When PaAs in Fm-3m, #225 is calculated with r2SCAN, the formation energy from the elements is -1.21 eV per atom.
We ran HSE06+SOC on electron transport in In5As3Se3 in Pmm2, #25 and found that its Seebeck coefficient α for a doping density of 1e+18/cm³ at 600 K is -283 μV/K and its Seebeck coefficient α for a doping density of 1e+19/cm³ at 600 K is -118 μV/K.
We ran r2SCAN on Mg2ScCr3Se8 in R-3m, #166 and found that its average frequency weighted by the Mg partial VDOS is 247 cm^-1, its average frequency weighted by the Sc partial VDOS is 204 cm^-1, its average frequency weighted by the Cr partial VDOS is 215 cm^-1 and its average frequency weighted by the Se partial VDOS is 150 cm^-1.
We ran r2SCAN and HSE06 on CuGaAlO4 in P4122, #91 and found that its elastic tensor component C11 is 397 GPa, its elastic tensor component C12 is 109 GPa, its elastic tensor component C13 is 157 GPa, its elastic tensor component C33 is 247 GPa, its elastic tensor component C44 is 111 GPa and its elastic tensor component C66 is 52.3 GPa.
We ran r2SCAN on BaCu2O2 in I41/amd, #141 and found that its hole Fröhlich mass is 1.6 m₀ and its Frohlich mass (electron) is 0.39 m₀.
We ran r2SCAN on Cu2AlBS4 in I-4 and found that its elastic tensor component C11 is 144 GPa, its elastic tensor component C12 is 77.0 GPa, its elastic tensor component C13 is 83.8 GPa, its elastic tensor component C33 is 155 GPa, its elastic tensor component C44 is 64.8 GPa and its elastic tensor component C66 is 67.2 GPa.
We ran r2SCAN+rVV10 on KNa2Sb in Fm-3m, #225 (remark: without LO-TO splitting) and found that its highest Γ-point phonon frequency is 153 cm^-1.
When YSc3(BO3)4 in P-1 is calculated with r2SCAN, the average frequency weighted by the Y partial VDOS is 177 cm^-1, the average frequency weighted by the Sc partial VDOS is 264 cm^-1, the average frequency weighted by the B partial VDOS is 893 cm^-1 and the average frequency weighted by the O partial VDOS is 499 cm^-1.
When ordered In0.5Ga0.5N in I-42d, #122 (evaluated at temperature T = 300 K) is calculated with r2SCAN, the cubic anharmonic force as a percentage of the harmonic force at classical thermal displacements is 15, the 4ph percentage of the scattering rate of heat-carrying modes is 4 and the coherence contribution to lattice thermal conductivity in percent is 0.00.
We ran HSE06+SOC on Zr2NiRuSb2 in I-42d, #122 and found that its 600 K conductivity-to-relaxation-time ratio (undoped) is 0.0016 ×10¹⁸ per Ω m s and its 900 K conductivity-to-relaxation-time ratio (undoped) is 0.052 ×10¹⁸ per Ω m s.
We ran r2SCAN+rVV10 and r2SCAN on Ba2YInS5 in Cmc21, #36 and found that its elastic tensor component C11 is 103 GPa, its elastic tensor component C12 is 26.5 GPa, its elastic tensor component C13 is 35.5 GPa, its elastic tensor component C22 is 55.0 GPa, its elastic tensor component C23 is 31.8 GPa and its elastic tensor component C33 is 68.9 GPa.
We ran HSE06+SOC on mobile holes (h⁺) in Cu3VTe3S in R3m, #160 and found that its Seebeck coefficient α for a doping density of 1e+18/cm³ at 300 K is 378 μV/K, its Seebeck coefficient α for a doping density of 1e+19/cm³ at 300 K is 188 μV/K, its Seebeck coefficient α for a doping density of 1e+20/cm³ at 300 K is 61 μV/K and its Seebeck coefficient α for a doping density of 1e+21/cm³ at 300 K is 41 μV/K.
We ran r2SCAN+rVV10 on TlNdSe2 in R-3m, #166 and found that its rms displacement of Tl along c at 298 K is 0.146 Å, its r.m.s. amplitude of thermal vibration of Tl transverse to the c-axis at T = 298 K is 0.152 Å, its rms displacement of Nd along c at 298 K is 0.111 Å, its r.m.s. amplitude of thermal vibration of Nd transverse to the c-axis at T = 298 K is 0.090 Å, its rms displacement of Se along c at 298 K is 0.104 Å and its r.m.s. amplitude of thermal vibration of Se transverse to the c-axis at T = 298 K is 0.101 Å.
When BaSr2Al2Sn2 in Immm is calculated with r2SCAN, the Drude plasma frequency in the a direction is 2.8 eV, the Drude plasma frequency along b is 2.4 eV and the Drude plasma energy ħω_p in the c direction is 0.80 eV.
We ran r2SCAN+rVV10 on Ba6PdSe5 in C2/m, #12 and found that its rms displacement u_rms of Ba along [100] at T = 298 K is 0.109 Å, its rms displacement of Ba along the b axis at 298 K is 0.109 Å, its rms displacement of Ba along c at 298 K is 0.109 Å, its rms displacement u_rms of Pd along [100] at T = 298 K is 0.139 Å, its rms displacement of Pd along the b axis at 298 K is 0.139 Å and its rms displacement of Pd along c at 298 K is 0.140 Å.
When BaCu(PO4)F in P212121, #19 is calculated with r2SCAN, the average self-force constant of Ba is 91 N/m, the average self-force constant of Cu is 209 N/m, the average self-force constant of P is 973 N/m, the average self-force constant of O is 323 N/m and the average self-force constant of F is 90 N/m.
We ran r2SCAN on La3BeScS7 in P63, #173 and found that its average frequency weighted by the La partial VDOS is 102 cm^-1, its average frequency weighted by the Be partial VDOS is 445 cm^-1, its average frequency weighted by the Sc partial VDOS is 231 cm^-1 and its average frequency weighted by the S partial VDOS is 226 cm^-1.
When Mg2ZnO3 in Cmc21, #36 (evaluated at temperature T = 600 K) is calculated with r2SCAN, the 50% quantile of the κL-weighted phonon frequency distribution for a 100 nm grain size is 108 cm^-1 and the 90% quantile of the κL-weighted phonon frequency distribution for a 100 nm grain size is 284 cm^-1.
When RhSb2 in P21/c, #14 is calculated with HSE06+SOC, the intrinsic thermopower at 300 K with a scattering rate proportional to the density of states is 26 μV/K, the intrinsic thermopower at 600 K with a scattering rate proportional to the density of states is 59 μV/K and the intrinsic thermopower at 900 K with a scattering rate proportional to the density of states is 60 μV/K.
When mobile holes (h⁺) in CuCdAlS3 in Cm, #8 is calculated with r2SCAN+SOC (remark: The undoped crystal's own electrons and holes change the coefficient by 10 μV/K or more up to 10¹⁸ per cm³ at 900 K, and the second set's often at heavier doping and lower temperature too. Those values hang on the gap, and on giving electrons and holes the same relaxation time. r2SCAN usually makes a gap too narrow. HSE06 gives these bands a gap of 1.93 eV), the Seebeck coefficient α for a doping density of 1e+18/cm³ at 300 K is 616 μV/K, the Seebeck coefficient α for a doping density of 1e+19/cm³ at 300 K is 417 μV/K, the Seebeck coefficient α for a doping density of 1e+20/cm³ at 300 K is 219 μV/K and the Seebeck coefficient α for a doping density of 1e+21/cm³ at 300 K is 52 μV/K.
We ran r2SCAN and HSE06 on Ca6NiN5 in P63/mcm, #193 and found that its ion-clamped dielectric constant is 5.45, its lattice contribution to the static dielectric constant is 8.48, its refraction index is 2.34, its linear birefringence is 0.221, its optical reflectivity at photon energies below Eg is 0.160 and its αe is 28.7 Å³ per formula unit.
We ran r2SCAN+SOC on electron transport in Cu2MgSiSe2S2 in Fmm2, #42 and found that its Seebeck coefficient α for a doping density of 1e+18/cm³ at 600 K is -405 μV/K, its Seebeck coefficient α for a doping density of 1e+19/cm³ at 600 K is -216 μV/K and its Seebeck coefficient α for a doping density of 1e+20/cm³ at 600 K is -93 μV/K.
When NbCuGa2 in P4/mmm, #123 is calculated with r2SCAN (remark: without LO-TO splitting), the highest Γ-point phonon frequency is 261 cm^-1.
We ran r2SCAN on Ba3Rh2WO9 in P63/mmc, #194 and found that its maximum polar-mode LO frequency ωLO is 754 cm^-1.